{"compound": "monoclinic PtNi₃Ge₂Si₂", "space_group": "Pm, No. 6", "method": "GGA-PBEsol", "enthalpy of formation [eV per atom]": -0.51}
{"compound": "tetragonal Pb₂HfNbO₆", "space_group": "I4mm, No. 107", "method": "AM05", "near-Fermi-level density of states (DOS, window half-width ≈ 0.2 eV) [states/eV per atom]": 0.397}